{"formula": "yttrium borate", "sg": "R-3c", "xc": "r2SCAN", "me* [m_e]": 1.13}